Simulation summary

TlCuHfTe3 (Cmcm)
functional: r2SCAN+rVV10
shear modulus: 21 GPa
Young's modulus: 53 GPa

CoNiBe2 (#123)
functional: r2SCAN+rVV10
shear modulus: 139 GPa
Young's modulus: 341 GPa